Formula	Symmetry	System	Functional	Remark	Isotropic part of the ¹¹⁵In hyperfine interaction [MHz]	Axial hyperfine parameter b for indium-115 (with A∥ = a + 2b) [MHz]
bixbyite In2O3	Ia-3	S on O's site, charge +1, spin 1/2, about C1 symmetry, nucleus: In with 6 O at 2.16 to 2.23 Å, 3.5 Å from the atom with the most spin	HSE	this charge is never the stable one; the isotropic part lacks core polarization	-53.8	-1.36
InGaZnO4	P2/m	Si on Ga's site next to interstitial O, Ga and Zn ordered in rows, charge 0, spin 1/2, about C1 symmetry, nucleus: In with 6 O at 2.14 to 2.26 Å, 3.59 Å from the atom with the most spin	HSE	this charge is never the stable one; the isotropic part lacks core polarization	2.26	0.37